crystal, symmetry, case, theory, remark, formation energy per atom [eV/atom], lab value
PuSn2, Cmmm, -, GGA-PBEsol, doubtful, -0.37, -
Ta2CrWN2, P21/m, -, r²SCAN, -, -0.81, -
Pd2Ni12CuAg, Cmmm, -, GGA-PBEsol, -, 0.08, -
Mn2NiO2F5, P-1, -, PBE+U, -, -2.25, -
Ti4Ru, R-3m, -, RPA@r2SCAN, -, -0.31, -
La2S2Te, I4/mmm, -, PET-OMAD-S (machine-learned potential), -, -1.66, -
rutile-type iridium(IV) oxide, -, -, SevenNet-l3i5 (machine-learned potential), -, -0.78, formation enthalpy -242 kJ/mol
Ti8LiPdZn2, I4/mmm, -, r²SCAN, -, -0.18, -
C38-type manganese aluminum germanide, -, -, DFT-LDA, -, -0.20, -
AsIn2AlO6, R3, -, DFT-LDA, doubtful: it includes the strain energy of another functional's geometry, -2.07, -
MnFe5Pt2, I4/mmm, -, GGA-PBEsol, -, -0.01, -
CdSnSSe, P63mc, -, rev-vdW-DF2, -, -0.34, -
CaMgS2, Pmmn, -, HSE, -, -1.77, -
Li2AgIn, F-43m, -, r²SCAN, -, -0.33, -
PbPtO4, P2/m, -, MS-B86bl, -, -0.48, -
NCl, F-43m, -, RPA@r2SCAN, doubtful: it includes the strain energy of another functional's geometry, 2.89, -
Cd4As3P5, P1, -, HSE, -, -0.15, -
LiPd2Zn, Fm-3m, -, HSE, -, -0.71, -
Ti3ZrBi2P2, P-6m2, P3m1 order with 23% unlike pairs, r²SCAN, doubtful: a label or description may not fit the structure that was computed, -0.92, -
AgCu2AsSO3, Cm, -, r²SCAN, -, -0.65, -
MnCu4Hg5, P4/mmm, -, GGA-PBEsol, -, 0.16, -
Hf2AuAl, I4/mmm, -, r²SCAN, -, -0.43, -
ZnTaNi2, P4/mmm, -, HSE, -, -0.19, -
CaLiBi, P63/mmc, -, GGA-PBEsol, -, -0.82, -